Computed values

Compound  Symmetry  System  Theory  Remark  Result
gas-phase reaction Cr(CO)5(PF3) → Cr(CO)4(PF3) + CO  -  -  a collision-limit estimate on CCSD(T)//PBE0-D3(BJ)  not checked against measurements  upper bound on log10(k∞/s⁻¹) at 200 °C -1.7; upper bound on log10(k∞/s⁻¹) at 300 °C 1.8; upper bound on log10(k∞/s⁻¹) at 400 °C 4.3
W  Im-3m, No. 229  ledge along [010] on the (100)-oriented surface, unreconstructed monolayer-high step modeled by a (301) vicinal slab with 4.7 Å terraces, at the W site having 8 neighbors within a radius of 3.28 Å  PBEsol  -  displacement Δz from the ideal bulk site along the outward normal of the vicinal surface -0.20 angstrom; mean signed deviation of bond lengths from their bulk values -3.0 %; occupied d-band center relative to the Fermi level -2.27 eV
cubic Y2O3  Ia-3  Cu on Y's site, on the Y site with 6 O neighbours at a mean 2.28 Å, net spin 2 μB at charge +2 and 1 μB at charge +1  r2SCAN  the same atoms are lower as another defect; the spin is unsure; one charge would lose its carrier to a band; the host also self-traps holes; such energies were too low in their lab check  Franck-Condon photoionization energy for hole release from charge +2 0.56 eV
reaction MoCp(CO)2(NO)* → MoCp(CO)2* + NO* on Mo(321) precovered with 10.8 H per nm²  -  1.67 nm² surface supercell  r2SCAN+rVV10//rev-vdW-DF2  the same calculation in rev-vdW-DF2 missed its lab check on clean surfaces' barriers; a lower path, on which other bonds change too, may exist  energy of the activated complex relative to the reactant in the gas phase -4.43 eV